Calculated properties

| compound | symmetry | case | theory | result |
|---|---|---|---|---|
| ordered Sn<sub>0.2</sub>Ge<sub>0.8</sub>Se<sub>0.8</sub>Te<sub>0.2</sub> | No. 160 | -1.5% isotropic strain within the (0001) plane | r2SCAN meta-GGA | wavenumber of the lowest-lying optical phonon at the Brillouin zone centre (negative if imaginary) 31.56 cm-1 |
| Nb<sub>4</sub>Ta<sub>3</sub> | No. 139 | -1.5% isotropic strain within the (110) plane | DFT (PBEsol) | electronic density of states near the Fermi level (within about 0.2 eV) 1.448 states/eV per atom; strain energy 5.420 meV atom⁻¹; mean biaxial stress (tension positive) -3.422 GPa |
| ordered Ta<sub>0.6</sub>Nb<sub>0.4</sub> | No. 166 | - | PET-OMat-S (machine-learned potential) | C<sub>44</sub> 30.41 GPa; isotropic Poisson ratio (VRH) 0.433; polycrystalline longitudinal sound velocity 3.995 km/s; transverse sound velocity v<sub>t</sub> of the polycrystalline aggregate 1.369 km/s; Θ<sub>D</sub> (elastic) 176.0 K |
| Al<sub>2</sub>CdTe<sub>2</sub>Se<sub>2</sub> | No. 5 | - | DFT (PBEsol) | bulk modulus B 34 GPa |